baddeleyite-type hafnium dioxide, pair made of a Ba-for-Hf substitution and a Cu interstitial, charge 0, spin 1/2, about C1 symmetry, nucleus: O with 1 Cu at 1.90 Å, 2 Hf at 2.02 to 2.13 Å and 1 Ba at 2.46 Å, 1.9 Å from the atom with the most spin; DD-PBE0 on HSE06 geometries; isotropic ¹⁷O hyperfine coupling a: -39.7 MHz; axial ¹⁷O hyperfine coupling b (A∥ = a + 2b): -15.8 MHz; quadrupole coupling eQVzz/h of ¹⁷O: -4.47 MHz; net spin on the atom (in its Voronoi cell): 0.088 electrons
m-zirconium oxide, Y-for-Zr substitution, charge 0, spin 1/2, about C1 symmetry, nucleus: O with 2 Zr at 2.17 to 2.19 Å and 1 Y at 2.37 Å, with the most spin; DD-PBE0 on HSE06 geometries (remark: a lower, rearranged state exists); isotropic ¹⁷O hyperfine coupling a: -38.9 MHz; axial ¹⁷O hyperfine coupling b (A∥ = a + 2b): -117 MHz; quadrupole coupling eQVzz/h of ¹⁷O: -14.2 MHz; net spin on the atom (in its Voronoi cell): 0.793 electrons
A-type lanthanum(III) oxide, Zn-for-La substitution, charge +2, spin 3/2, about C3v symmetry, nucleus: O with 1 Zn at 2.00 Å and 3 La at 2.43 to 2.61 Å, 3.13 Å from the atom with the most spin, mean of 3 alike; DD-PBE0 on HSE06 geometries (remark: a lower, rearranged state exists; the ground state is unsure); isotropic ¹⁷O hyperfine coupling a: -2.19 MHz; axial ¹⁷O hyperfine coupling b (A∥ = a + 2b): -2.12 MHz; quadrupole coupling eQVzz/h of ¹⁷O: -2.74 MHz; net spin on the atom (in its Voronoi cell): 0.061 electrons
α-Al2O3 (R-3c), interstitial Ta, charge -1, spin 1, about C1 symmetry, nucleus: O with 3 Al at 1.86 to 1.94 Å and 1 Ta at 2.14 Å, 2.14 Å from the atom with the most spin; r²SCAN on HSE06 geometries (remark: this charge is never the stable one; the ground state is unsure; in a test radical the isotropic part was over 25% off the all-electron value); isotropic ¹⁷O hyperfine coupling a: -7.13 MHz; axial ¹⁷O hyperfine coupling b (A∥ = a + 2b): 2.79 MHz
β-gallia (C2/m), pair made of a C-for-O substitution and a Li interstitial, charge 0, spin 1/2, on the O site with 4 Ga at a mean 2.01 Å, about C1 symmetry, nucleus: O with 3 Ga at 1.84 to 1.96 Å, 3.03 Å from the atom with the most spin; PBEsol on HSE06 geometries (remark: this charge is never the stable one); isotropic ¹⁷O hyperfine coupling a: -19.2 MHz; axial ¹⁷O hyperfine coupling b (A∥ = a + 2b): -5.12 MHz; quadrupole coupling eQVzz/h of ¹⁷O: 6.65 MHz; net spin on the atom (in its Voronoi cell): 0.032 electrons
α-quartz silicon dioxide, pair made of a Ge-for-Si substitution and a Zr-for-Si substitution, charge -1, spin 1/2, about C1 symmetry, nucleus: O with 1 Si at 1.59 Å and 1 Ge at 1.83 Å, 1.83 Å from the atom with the most spin; PBEsol on HSE06 geometries (remark: a lower, rearranged state exists); isotropic ¹⁷O hyperfine coupling a: -132 MHz; axial ¹⁷O hyperfine coupling b (A∥ = a + 2b): -20.0 MHz; quadrupole coupling eQVzz/h of ¹⁷O: -4.44 MHz; net spin on the atom (in its Voronoi cell): 0.134 electrons
ordered Hf0.5Zr0.5O2 (Pc), pair made of an Al-for-Hf substitution and a C-for-O substitution, polar orthorhombic phase, Hf and Zr in alternate (001) planes, charge 0, spin 1/2, on the O site with 2 Hf and 1 Zr at a mean 2.11 Å, about C1 symmetry, nucleus: O with 1 C at 1.47 Å, 1 Hf at 2.11 Å and 2 Zr at 2.25 to 2.78 Å, 1.47 Å from the atom with the most spin; PBEsol on HSE06 geometries; isotropic ¹⁷O hyperfine coupling a: -0.77 MHz; axial ¹⁷O hyperfine coupling b (A∥ = a + 2b): -11.1 MHz; quadrupole coupling eQVzz/h of ¹⁷O: -6.73 MHz; net spin on the atom (in its Voronoi cell): 0.069 electrons
cubic Y2O3 (Ia-3), Ge on Y's site next to a vacancy of O, charge 0, spin 1/2, on the Y site with 6 O at a mean 2.28 Å, about C1 symmetry, nucleus: O with 1 Ge at 1.92 Å and 3 Y at 2.31 to 2.44 Å, 1.92 Å from the atom with the most spin; HSE (remark: this charge is never the stable one); isotropic ¹⁷O hyperfine coupling a: -14.9 MHz; axial ¹⁷O hyperfine coupling b (A∥ = a + 2b): -7.66 MHz; quadrupole coupling eQVzz/h of ¹⁷O: -3.18 MHz; field-gradient asymmetry η: 0.40; net spin on the atom (in its Voronoi cell): 0.042 electrons; net s spin on the atom (in its PAW sphere): 0.002 electrons
c-indium sesquioxide, pair made of a Ga-for-In substitution and a Mo-for-In substitution, charge +2, spin 1/2, on the In site with 6 O at a mean 2.19 Å and the In site with 6 O at a mean 2.19 Å, about C1 symmetry, nucleus: O with 1 Mo at 1.94 Å and 3 In at 2.25 to 2.36 Å, 1.94 Å from the atom with the most spin; DD-PBE0 on HSE06 geometries; isotropic ¹⁷O hyperfine coupling a: -2.75 MHz; axial ¹⁷O hyperfine coupling b (A∥ = a + 2b): -7.52 MHz; quadrupole coupling eQVzz/h of ¹⁷O: 2.13 MHz; net spin on the atom (in its Voronoi cell): 0.047 electrons
HfSiO4 (I41/amd), Al on Si's site next to N on O's site, charge +3, spin 1/2, about C1 symmetry, nucleus: O with 1 N at 1.16 Å and 2 Hf at 2.41 to 2.64 Å, 1.16 Å from the atom with the most spin; PBEsol on HSE06 geometries; isotropic ¹⁷O hyperfine coupling a: 0.82 MHz; axial ¹⁷O hyperfine coupling b (A∥ = a + 2b): -42.8 MHz; quadrupole coupling eQVzz/h of ¹⁷O: 6.53 MHz; net spin on the atom (in its Voronoi cell): 0.239 electrons
ZrSiO4 (zirconium orthosilicate) (I4_1/amd), pair made of a F-for-O substitution and a P-for-Si substitution, charge +1, spin 1/2, about Cs symmetry, nucleus: O with 1 Si at 1.64 Å and 2 Zr at 2.15 to 2.29 Å, 2.79 Å from the atom with the most spin, mean of 2 alike; r²SCAN on HSE06 geometries (remark: this charge is never the stable one; in a test radical the isotropic part was over 25% off the all-electron value); isotropic ¹⁷O hyperfine coupling a: -24.1 MHz; axial ¹⁷O hyperfine coupling b (A∥ = a + 2b): -8.21 MHz
rutile titania, Ag-for-Ti substitution, charge 0, spin 1/2, about D2h symmetry, nucleus: O with 3 Ti at 1.95 to 1.97 Å, 4.54 Å from the atom with the most spin, mean of 2 alike; r²SCAN on HSE06 geometries (remark: this charge is never the stable one; in a test radical the isotropic part was over 25% off the all-electron value); isotropic ¹⁷O hyperfine coupling a: -5.97 MHz; axial ¹⁷O hyperfine coupling b (A∥ = a + 2b): -1.85 MHz